At the r²SCAN level, Ca4AuCu [I422] (+2% biaxial strain in the (001) plane) shows a density of states within about 0.2 eV of the Fermi level of 0.696 states/eV per atom, an energy relative to the unstrained cell of 4.979 meV/atom and a mean in-plane stress, positive in tension of 1.274 GPa. At the r2SCAN+SOC level, Al6 Ga2 Ni1 [P-62m] shows a theoretical band gap of 0.00 eV.